Sc3AsTe2 [C2/m] by r²SCAN, for the best-conducting or the mean polarisation (remark: above a zero of ε1 at 1.39 eV that is too damped to count) -> energy of the lowest plasmon for the best-conducting or the mean polarisation 17.05 eV
TmVO4 [I41/amd] by GGA-PBEsol -> density 6.20 g/cm³
Ge5Te6 [Pm], temperature: 300 by Boltzmann equation in r²SCAN+rVV10 -> mean width of the phonons, as a share of their frequency, in r2SCAN with dispersion forces at 300 K 3.5 %, share of the lattice thermal conductivity that is tunnelling between modes at 300 K by the Boltzmann equation in r2SCAN 8.72 %
Ni3InSn2 [P6/mmm] by GGA-PBEsol -> energy of formation -0.29 eV/atom
Sc3SeS2 [Immm] by r²SCAN -> least plasma energy over polarisations 3.78 eV, ratio of the second-greatest to the greatest of the three principal plasma energies 0.88, share of sunlight that a flat surface absorbs 32 %, transmittance of daylight through a film 10 nm thick 75 %, plasmonic quality −ε1/ε2 at 633 nm 1.83, reflectance at 633 nm 71 %
V3B4 [Immm] by r²SCAN -> density 5.49 g/cm³, energy above competing phases 6 meV/atom, states at Fermi level 0.38 per eV per atom; vs experiment: density = 5.44 g/cm³ (D7b, orthorhombic, calculated from the unit cell)
Li3TbP2 [P-3m1] by HSE (remark: 4f levels left out) -> theoretical band gap 0.73 eV
tetragonal lanthanum vanadate [I41/amd], (100) face by r²SCAN -> surface energy 0.52 J/m2
Rb2HgSnTe4 [I-42m] by HSEsol (remark: without LO-TO splitting) -> top optical phonon 197 cm-1
ScGe3Te6 [P-1] by HSE -> theoretical band gap 0.87 eV
Mn2Ge [P63/mmc] by r²SCAN -> net moment 0.00 μB/atom
Sc2KF7 [Cmmm] by r²SCAN -> volume 13.9 Å³/atom
ordered ReSe1.5S0.5 [P-1] by r²SCAN+rVV10 -> shear modulus 35 GPa, Young's modulus 87 GPa
VCu2KSe4 [Ama2] by r²SCAN -> electronic permittivity by r2SCAN 6.82
SrAg2GeS4 [I-42m] by r²SCAN -> energy of formation -0.88 eV/atom
ordered Ga0.125Al0.875N [Cm] by r²SCAN -> net moment 0.00 μB/atom
AcTlO3 [P21/m] by HSE -> theoretical band gap 2.49 eV
palmierite-type barium orthovanadate by HSE -> energy of formation -2.98 eV/atom
Zr3Si [P42/n], (310) surface by r²SCAN -> work function 3.40 eV
AgBSe2 [I-42d] by r²SCANh -> volume 19.0 Å³/atom
Ni3K2F8 [C2/m] by r²SCAN+U -> shear modulus 18 GPa, Young's modulus 49 GPa
Ta4Ni2N [Fd-3m] by r²SCAN -> shear modulus 127 GPa, Young's modulus 328 GPa
HgBaO2 [R-3m] by Boltzmann equation in r²SCAN -> share of the lattice thermal conductivity that is tunnelling between modes at 300 K by the Boltzmann equation in r2SCAN 1.64 %, ratio of the best direction's lattice thermal conductivity to the worst's at 300 K by the Boltzmann equation in r2SCAN 1.67, lattice thermal conductivity in its worst direction at 300 K by the Boltzmann equation in r2SCAN 5.93 W/(m K), mean width of the phonons, as a share of their frequency, at 300 K by the Boltzmann equation in r2SCAN 3.51 %, mean lattice thermal conductivity in r2SCAN at 300 K 7.3 W/(m K)
CdCuAgSiSe4 [I-4] by perturbation theory (r²SCAN) -> electronic permittivity, as AMSET was given it 8.1
Hg2SiSe4 [I-42m] by Boltzmann equation in r²SCAN+rVV10 -> share of the lattice thermal conductivity that is tunnelling between modes at 300 K by the Boltzmann equation in r2SCAN 11.65 %, ratio of the best direction's lattice thermal conductivity to the worst's at 300 K by the Boltzmann equation in r2SCAN 1.06, lattice thermal conductivity in its worst direction at 300 K by the Boltzmann equation in r2SCAN 0.74 W/(m K), mean width of the phonons, as a share of their frequency, at 300 K by the Boltzmann equation in r2SCAN 5.13 %, mean lattice thermal conductivity in r2SCAN with dispersion forces at 300 K 0.758 W/(m K)
AlGeTe3 [P-31m] by r²SCAN+D4 -> lowest optical vibration at Γ 63 cm⁻¹, highest vibration at Γ, with the longitudinal shift 301 cm⁻¹, static permittivity across the layers 6.52
TaRuO4 [Cmmm] by r²SCAN (remark: the magnetic order is undecided) -> net moment 0.17 μB/atom
MoZrN [P4/nmm] by r²SCAN, for the best-conducting or the mean polarisation (remark: above a zero of ε1 at 1.09 eV that is too damped to count) -> energy of the lowest plasmon for the best-conducting or the mean polarisation 15.54 eV
RhCa3C4 [Immm] by r²SCAN -> width of the clear window above the lowest plasmon 0.00 eV, width of the hyperbolic range of photon energy 0.44 eV, chroma C* 4, lightness L* 64, redness a* 2, yellowness b* -3
Sc3SbTe2 [R-3m] by r²SCAN+rVV10 -> shear modulus 41 GPa, Young's modulus 103 GPa
garnet-type Ca3Ge3V2O12 by r²SCAN (remark: the magnetic order is undecided) -> largest atomic moment 1.54 μB, magnetisation 0.00 T, lead of parallel spins over the best other order -1 meV per magnetic atom
Mg2Zn3SeS4 [Cmc21] by r²SCAN -> largest coupling of a longitudinal thickness vibration 1.2 %, largest longitudinal piezoelectric strain coefficient 4.5 pC/N, largest longitudinal piezoelectric stress coefficient 0.32 C/m², largest transverse coefficient e31,f of a clamped film 0.31 C/m², largest longitudinal piezoelectric voltage coefficient 60.5 mV m/N, largest harvesting figure e31,f²/ε 1.3 GPa